DFT results

Q: What does PBEsol+DMFT give for gamma-TiAl (P4/mmm)?
A: The largest lasting moment of a d shell in the paramagnet is 0.308 μB and the largest instantaneous moment of a d shell is 1.658 μB.

Q: What does r²SCAN give for the (010) surface of PuCoC2 (Amm2) (6.7 Å film) (remark: doubtful)?
A: The density of states within about 0.2 eV of the Fermi level is 0.894 states/eV per atom, the spin polarisation near the Fermi level is 76.03 % and the largest spin moment on one atom is 5.196 μB.

Task: estimate the GGA-PBEsol result for a (110) film of GdAl (about 8 Å thick, with Mg for the outermost Al).
Answer: computed band gap 0.0 eV

Task: estimate the optPBE-vdW result for CrLaCl5F (I4mm).
Answer: magnetic moment 0.4 μB/atom

Task: estimate the HSE06+D3(BJ) result for Al substituting for Se (site 2 of 2) in SeO2 (Pmc21) (1 in 8) (remark: doubtful).
Answer: computed widest gap near the Fermi level 3.322 eV

Task: estimate the HSE result for the (11-20) surface of Cd4SnS3Te2 (R3m) (4.1 Å film).
Answer: computed smallest direct gap 2.750 eV

Task: estimate the TM result for Ca substituting for Gd in Gd2SnS5 (Pbam) (1 in 8) (remark: doubtful).
Answer: net spin moment of the cell 48.31 μB and largest spin moment on one atom 6.751 μB

Q: What does r²SCAN give for a neutral Na vacancy defect (9-fold site) in hexagonal trisodium phosphide (supercell size: 24 atoms)?
A: The net spin moment of the cell is 1 μB and the largest spin moment on one atom is 0.136 μB.

Task: estimate the r²SCAN result for hafnium trialuminide (Fmmm) (remark: doubtful: two programs disagree under PBEsol).
Answer: lattice constant a 5.540 Å and lattice constant b 5.547 Å

Task: estimate the DSH result for Zn2CaRb2SeS3 (Cm).
Answer: computed band gap 4.2 eV

Task: estimate the WC result for Zr substituting for Mo in MgMoN2 (P63/mmc) (1 in 8) (remark: doubtful: it includes the strain energy of another functional's geometry).
Answer: substitution energy -0.2 eV

Task: estimate the PET-OMat-S (machine-learned potential) result for a neutral Ti vacancy defect in TiHf3C2N2 (P4/mmm) (supercell size: 32 atoms, reference: pure elements).
Answer: formation energy 3.6 eV